DFT results

cubic intermetallic MnNiSn (space group F-43m), (1 1 0)-oriented surface, thickness t = 4.1 Å by PBEsol+SOC → near-Fermi-level density of states (DOS, window half-width ≈ 0.2 eV) 0.882 states/eV per atom, maximum atom-resolved spin moment 3.806 Bohr magnetons, largest orbital moment magnitude on any atom 0.018 Bohr magnetons
Pd7In, (100) film, about 8 Å thick by HISS → near-Fermi-level density of states (DOS, window half-width ≈ 0.2 eV) 0.584 states/eV per atom
tetragonal intermetallic ZrTi2Ru3 (space group P4/mmm), (1 1 0)-oriented surface, thickness t = 8.8 Å by PBEsol → near-Fermi-level density of states (DOS, window half-width ≈ 0.2 eV) 0.769 states/eV per atom
hexagonal hafnium nitride Hf3N (space group P6_322), (11-20)-oriented surface, thickness t = 13.8 Å by HSE06 → near-Fermi-level density of states (DOS, window half-width ≈ 0.2 eV) 0.538 states/eV per atom
intermetallic Au4Cu2Zn3, (001)-oriented slab, thickness: approx. 12 Å, indexing: ordered cell, substitution: Cd for outermost Au by PBEsol → near-Fermi-level density of states (DOS, window half-width ≈ 0.2 eV) 0.315 states/eV per atom
rhombohedral intermetallic AuAg4 (space group R-3m), (10-11)-oriented surface, thickness t = 4.9 Å by PBEsol → near-Fermi-level density of states (DOS, window half-width ≈ 0.2 eV) 0.274 states/eV per atom
tetragonal intermetallic ScW (space group P4/nmm), (0 0 1)-oriented surface, thickness t = 15.0 Å by HSE06 → near-Fermi-level density of states (DOS, window half-width ≈ 0.2 eV) 0.583 states/eV per atom
Pd8AgZn2 (space group C2/m), (100) surface, 13.1 Å film by r2SCAN+SOC → near-Fermi-level density of states (DOS, window half-width ≈ 0.2 eV) 0.749 states/eV per atom
tungsten ruthenium silicide WRu2Si, (110)-oriented slab, thickness: approx. 8 Å, indexing: ordered cell, substitution: Fe for outermost Ru by PBEsol → near-Fermi-level density of states (DOS, window half-width ≈ 0.2 eV) 0.898 states/eV per atom, spin polarization around the Fermi energy -40.07 %, maximum atom-resolved spin moment 1.608 Bohr magnetons
monoclinic intermetallic FePd2Ni6 (space group C2/m), (0 1 0)-oriented surface, thickness t = 3.6 Å by HSE06 → near-Fermi-level density of states (DOS, window half-width ≈ 0.2 eV) 0.233 states/eV per atom, spin polarization around the Fermi energy -12.27 %, maximum atom-resolved spin moment 3.497 Bohr magnetons
tetragonal iron cobalt nitride Fe6Co2N (space group I4/mmm), (1 0 1)-oriented surface, thickness t = 16.5 Å by HSE06 → near-Fermi-level density of states (DOS, window half-width ≈ 0.2 eV) 0.157 states/eV per atom, spin polarization around the Fermi energy 22.67 %, maximum atom-resolved spin moment 3.211 Bohr magnetons
orthorhombic ordered InP0.4Sb0.6 (space group Immm), (0 1 0)-oriented surface, thickness t = 5.8 Å by BEEF-vdW → near-Fermi-level density of states (DOS, window half-width ≈ 0.2 eV) 0.616 states/eV per atom